At the DFT-PBEsol level, Li at the Cu position (next to 3 Ag and 9 Cu) in trigonal Co2AgCu intermetallic in P3m1 (Li doping level: 11.1%) shows a density of states N(E) averaged over approximately E_F ± 0.4 eV of 0.776 states/eV per atom, a DOS spin polarization near E_F of -54.19 %, a total spin moment per cell of 28.96 Bohr magnetons and a maximum local spin moment of 1.700 Bohr magnetons. At the DFT-HSE06 level, rhombohedral Ti2SiN in R-3m shows a volume of 12.3 Å³ per atom. According to r²SCAN+D4, a two-dimensional (2D) nanosheet of orthorhombic LaAt3 in Cmcm (1 monolayer) has an enthalpy of formation of -1.75 eV/atom. At the DFT-r2SCAN level, the (110) face of tetragonal Hf3RuZn2 intermetallic in P4/mmm (9.1 Å thin film) shows a calculated E_g of 0.00 eV.